Computed values

dissociative ionization of gaseous FeH by electron impact to give Fe + H⁺ + 2 e⁻ was studied in B2GP-PLYP-D3(BJ)//ωB97X-D3(BJ) (remark: not checked against measurements; spin-contaminated), where its thermodynamic threshold (T = 0 K) equals 15.09 eV.

Within hybrid DFT (HSE06), interstitial oxygen in amorphous indium gallium zinc oxide (In:Ga:Zn = 2:3:1) (site relaxing to a peroxide at q = 0, d(O–In) = 2.11, 2.17 Å on the first O and 2.12, 2.12 Å on the second, E_F = E_CBM, μ_O = ½E(O₂)) (remark: a learned potential made the glass; not checked against measurements, and a related check on crystals missed; a single hole may be bound too weakly; one site in one model; a lower form of another sort isn't counted) is found to have a formation energy of the defect in the -1 charge state of 0.31 eV.

Within B2GP-PLYP-D3(BJ)//ωB97X-D3(BJ), the gas-phase electron-impact dissociative ionization IF₆ + e⁻ → F⁺ + IF₅ + 2e⁻ (remark: not checked against measurements) is found to have a thermodynamic threshold (T = 0 K) of 18.31 eV.

The point defect B_Mo in molybdenite (molybdenum(IV) sulfide) (P6₃/mmc, hexagonal) was studied in r²SCAN+rVV10 with HSE06 band edges (remark: this method missed its lab check), where its q_max (stable charge states) equals 0.00 e and its lower end of the stable charge-state range equals -2 e.

Within PBE0-D3(BJ)//ωB97X-D3(BJ), the I⁻ + SnI₂⁺ (rearranged) ion-pair channel of gas-phase SnI₃ under electron impact (remark: not checked against measurements) is found to have a thermodynamic threshold (T = 0 K) of 6.81 eV.

The point defect Siᵢ in palladium silicide (P-62m, hexagonal) ((Si-Si)_Si dumbbell interstitial, ~⟨001⟩ orientation) was studied in PBEsol + dilute-defect thermodynamics with r²SCAN vibrations (remark: not checked against measurements; the vibrations may not be converged with the k-points; the crystal distorts easily, so it may depend on the cell; may be far off, as the crystal is nearly unstable; may depend on the cell's size), where its log10 c_eq (per lattice site) at 400 °C, stoichiometric composition equals -10.0, its log₁₀ of the thermal-equilibrium defect concentration per lattice site at 400 °C for an 0.2 at.% Pd excess equals -17.4 and its log₁₀ of the thermal-equilibrium defect concentration per lattice site at 400 °C for an 0.2 at.% Si excess equals -2.5.

Within B3LYP-D4/C-PCM with no outer waters, the [SeO₃]²⁻ dianion in the aqueous phase (singlet, trigonal-pyramidal structure) is found to have a highest harmonic vibrational frequency of 755 cm^-1.

Within hybrid DFT (HSE06), Y substitutional at the Se site of freestanding single-layer 2H-MoSe₂ (remark: such sites, shapes and spins missed their lab check) is found to have a total spin magnetisation (q = -1) of 0.0 Bohr magnetons, a distance from Y to the nearest Mo atom, charge state q = -1 of 2.89 Å and a net atomic charge of Y from Bader analysis, charge state -1 of 1.51 e.

Within HSE06 on r²SCAN geometries, a Zn atom (bonded to 4 O at 1.89 to 2.09 Å) in amorphous InGaZnO4 (cooled at 270 K/ps) (defect-free, quenched sample 3) (remark: such values missed their lab check; a learned potential made the glass) is found to have a nuclear quadrupole coupling constant C_Q of ⁶⁷Zn of 21.9 MHz.

Within r²SCAN+rVV10, B1-phase AlN with Mg occupying 25% and Hf occupying 25% of cation sites (fully relaxed, single Al₂₄Mg₁₂Hf₁₂N₄₈ SQS) is found to have an effective number of nearest neighbors of Al of 5.7, an average bond length of Al of 2.075 Å, an effective number of nearest neighbors of Hf of 5.8, an average bond length of Hf of 2.155 Å, an effective number of nearest neighbors of Mg of 5.8 and an average bond length of Mg of 2.182 Å.

A primary knock-on silicon atom in silicon (Fd-3m, cubic) (144-atom simulation box at 0 K, one trajectory at recoil energy 24.8 eV, 4 bonded Si neighbours, knock-on along [0.29 0 -1] at 44° to the direction towards one of them, Si atom 4.3 Å forward along the recoil axis and 1.4 Å off it) was studied in r²SCAN molecular dynamics, where its t(E_pot,max) equals 106.0 fs, its PKA displacement at the potential energy maximum equals 3.13 Å and its d_min(Si–Si) reached in the cell equals 1.66 Å.

Within r²SCAN+rVV10, the etch step *InF + HCl(g) → *InF-Cl + H (on 1 O) (HCl splitting its H-Cl bond) on fluorinated bixbyite In₂O₃(111) at a bridging F coverage of 3.4 nm⁻² (at a site with one In that starts bonded to O at 2.15, O at 2.16, O at 2.20, O at 2.25, O at 2.27 and F at 2.28 Å, 1.78 nm² cell) (remark: not checked against measurements; no saddle was found) is found to have an E_act (measured from the beginning of the reaction pathway) of 0.00 eV.

SiHF₂* → SiF₂* + H* on the Si-terminated NbSi₂(10-12) surface was studied in harmonic transition-state theory on optB88-vdW//rev-vdW-DF2 (remark: the same calculation in rev-vdW-DF2 missed its lab check on barriers), where its log₁₀ of the forward rate constant k_f (s⁻¹) at 200 °C equals 10.6, its log₁₀ of the forward rate constant k_f (s⁻¹) at 300 °C equals 11.1, its log₁₀ of the forward rate constant k_f (s⁻¹) at 400 °C equals 11.4 and its log10 of the reverse rate constant in s⁻¹ at 300 °C, per site at unit coverages equals 8.6.

Within transition-state theory on HSE06-D3(BJ)//r²SCAN+rVV10, methylsilane adsorbed on amorphous Al₂O₃ surface with an OH density of 7.2 nm⁻² (10 Pa gas pressure, 1.11 nm² cell) (remark: not checked against measurements; includes a surface proton's move; one patch of a glass that a learned potential made; the slab has a lower form) is found to have a log10 θ_mol,eq (fractional, non-reactive) at 250 °C of -6.2.

one Pd atom on free-standing graphene with a trivacancy (adsorption configuration, supercell of 69 atoms excluding the adatom) was studied in r²SCAN+rVV10, where its work function on the adatom side of the sheet equals 4.52 eV.

Within r²SCAN with a full core hole, an O atom (neighbours Ga at 1.83 Å (which has 5 O), In at 2.10 Å (5 O), In at 2.16 Å (4 O); 3.34 Å from the defect) at an O vacancy (charge 0; the missing O was bonded to 3 In and 1 Zn; nearest metals In at 1.7 Å, In at 1.8 Å, In at 2.7 Å, Zn at 2.7 Å and In at 3.6 Å) in amorphous In-Ga-Zn oxide (In:Ga:Zn = 5:1:3) (remark: such values missed their lab check; a learned potential made the glass) is found to have a ΔE_onset (O K-edge XAS, relative to the same atom without the defect) of -0.27 eV and a shift of the intensity-weighted mean energy of the O K-edge absorption vs. the same atom with the defect absent of 0.02 eV.

Within PBEsol + Boltzmann transport with a constant mean free path, divanadium hydride (I4₁/amd, tetragonal) (r²SCAN geometry) (remark: the same calculation in r2SCAN missed its lab check) is found to have a low-field Hall coefficient R_0 for H ∥ a at T = 295 K of 1.70 ×10⁻¹⁰ m³/C, a R_H (ordinary, B → 0, B ∥ c, T = 295 K, negative if electron-like) of 1.35 ×10⁻¹⁰ m³/C and a low-field ordinary Hall constant at 295 K, averaged over field directions (positive if hole-like) of 1.59 ×10⁻¹⁰ m³/C.

Zr(NMe2)4 adsorbed on bare NiAl(110) (molecular adsorbate, areal density 1.08 nm⁻²) was studied in vdW-DF2, where its minimum Zr-Ni distance between adsorbate Zr and surface Ni equals 2.77 Å.

Within HSE06 on r²SCAN+rVV10 geometries, wurtzite Al₀.₆₇Sc₀.₃₃N with 8.33% Ga on the cation sublattice ((0001)-oriented film at -1% biaxial strain, single Al₂₈Sc₁₆Ga₄N₄₈ special quasirandom structure, lowest unconstrained polarization-switching path found for 48 formula units) (remark: not checked against measurements) is found to have an activation barrier for ferroelectric switching of 68.5 meV per formula unit.

the S impurity in a Σ3 [1-10](112) symmetric tilt boundary of FCC Rh (areal solute density 1.41 atoms/nm²) was studied in RPBE (remark: the same calculation in r2SCAN missed its lab check), where its segregation energy at the most favorable segregation site, referenced to the lowest-energy bulk Rh site (negative means segregation is favorable) equals -1.16 eV.

Within PBE0-D3(BJ)//ωB97X-D3(BJ), the gas-phase dissociative ionization e⁻ + GaCpMe2 → GaMe2⁺ + Cp + 2 e⁻ (remark: not checked against measurements) is found to have a thermodynamic threshold (T = 0 K) of 8.80 eV.

Within HISS, the point defect Ga_Hf in ordered Hf₀.₅Zr₀.₅O₂ (Pc, monoclinic) (net magnetization 1 μB (q = -2), 0 μB (q = -3)) (remark: one charge is never the lowest (negative U); the same atoms are lower as another defect; such barriers missed their lab check, and real ones can be far lower) is found to have a height of the crossing point above the initial-state minimum in the configuration coordinate diagram, electron capture at q = -2 of 0.13 eV and a Marcus activation energy for electron capture by the defect in charge state -2 of 0.13 eV.

The point defect Mo_Si in hafnon (hafnium orthosilicate) (best-case growth conditions for incorporation, μ_Mo = -2.09 eV and μ_Si = -5.05 eV with the elemental standard states as zero) was studied in r²SCAN with HSE06 band edges (remark: not checked against measurements), where its defect formation energy ΔH_D,q (q = +2, E_F = E_V) equals -3.96 eV, its defect formation energy ΔH_D,q (q = +1, E_F = E_V) equals -0.97 eV, its defect formation energy ΔH_D,q (q = 0, E_F = E_V) equals 2.81 eV, its defect formation energy ΔH_D,q (q = -1, E_F = E_V) equals 8.04 eV, its defect formation energy ΔH_D,q (q = -2, E_F = E_V) equals 14.53 eV and its defect formation energy ΔH_D,q (q = -3, E_F = E_V) equals 20.62 eV.

The point defect Oᵢ in palladium monosilicide (Pnma, orthorhombic) was studied in r²SCAN + defect scattering theory (remark: not checked against measurements), where its direction-averaged residual resistivity per atomic percent in the dilute limit equals 23.4 μΩ cm per at.%, its a-axis residual resistivity per atomic percent in the dilute limit equals 16.3 μΩ cm per at.%, its residual resistivity increase per at.% of defects along [010], dilute limit equals 24.1 μΩ cm per at.% and its out-of-plane (c-axis) residual resistivity per at.%, dilute limit equals 29.9 μΩ cm per at.%.